DFT results

Crystal & Functional & Remark & Static dielectric constant \\
\hline
a-Al$_{15.1}$Hf$_{13.3}$Zr$_{7.5}$O$_{64.2}$ & r²SCAN & a learned potential made the glass & 16.6 \\
amorphous Zr54Hf38Ba8 oxide & r²SCAN & a learned potential made the glass & 21.1 \\
amorphous In59Zn41 oxide & r²SCAN & a learned potential made the glass & 14.7 \\
a-IZO (In:Zn = 71:29) & r²SCAN & a learned potential made the glass & 15.6 \\
amorphous tin-germanium-tellurium-selenium (6 at.% Sn, 28 at.% Ge, 45 at.% Te and 21 at.% Se) & r²SCAN & a learned potential made the glass & 24.7 \\
amorphous Hf55Nb45 oxide & r²SCAN & a learned potential made the glass & 22.1 \\
amorphous germanium-silicon-antimony-tellurium (6 at.% Ge, 36 at.% Si, 6 at.% Sb and 52 at.% Te) & r²SCAN & a learned potential made the glass & 15.5 \\
a-In$_{25.3}$Mg$_{9.3}$Zn$_{4.6}$Sn$_{3}$O$_{57.8}$ & r²SCAN & a learned potential made the glass & 14.4 \\
amorphous germanium-tellurium-selenium (46 at.% Ge, 16 at.% Te and 38 at.% Se) & r²SCAN & a learned potential made the glass & 21.8 \\
amorphous Sb22Ge15Se63 & r²SCAN & a learned potential made the glass & 14.8 \\
a-Zr$_{23.9}$Si$_{11.8}$O$_{50.2}$N$_{14.1}$ & r²SCAN & a learned potential made the glass & 17.2 \\
a-Zr$_{28.4}$Ba$_{9.5}$O$_{54.1}$N$_{8.1}$ & r²SCAN & a learned potential made the glass & 22.0 \\
amorphous Al57Ta43 oxide & r²SCAN & a learned potential made the glass & 13.1 \\
a-Si$_{18.8}$B$_{17.4}$O$_{63.8}$ & r²SCAN & a learned potential made the glass & 3.62 \\
amorphous Al58Mg42 oxide & r²SCAN & a learned potential made the glass & 9.42 \\
a-Si$_{29.7}$Na$_{4.3}$Ca$_{2.2}$O$_{63.8}$ & r²SCAN & a learned potential made the glass & 4.75 \\